[rSCAN] tetragonal PtRu (P4/mmm), under +1.12% shear between [001] and [100]: theoretical electronic band gap = 0.00 eV